Simulation summary

Calculations on the point defect Na_Ge in germanium with HSE06 (remark: this charge state isn't settled) yield a distance from the Na atom to its nearest neighbour, Ge (charge -1) of 2.70 Å, a displacement of the Na atom from the lattice site (charge -1) of 1.32 Å, a distance from the Na atom to its nearest neighbour, Ge (charge -2) of 2.72 Å, a displacement of the Na atom from the lattice site (charge -2) of 1.25 Å, a distance from the Na atom to its nearest neighbour, Ge (charge -3) of 2.72 Å and a displacement of the Na atom from the lattice site (charge -3) of 1.27 Å.